Calculated properties

- an extra Ba atom in amorphous SiO2, charge 0, mean over cells' lowest sites: r2SCAN meta-GGA (remark: this method missed its lab check; a learned potential made the glass) distance from Ba to its nearest atom 2.36 Å
- interstitial Ba atom in amorphous hydrogenated silicon nitride, a-SiN:H, containing 20 at.% H, charge state 0, ground-state site in each structural model, averaged over models: r2SCAN meta-GGA (remark: this method missed its lab check; the glass is a bond-switching model) distance from Ba to its nearest atom 2.52 Å
- an extra Ba atom in amorphous Si3N4, charge +2, mean over cells' lowest sites: r2SCAN meta-GGA (remark: this method missed its lab check; a learned potential made the glass; the guest binds to a flaw of the glass in some cells) distance from Ba to its nearest atom 2.54 Å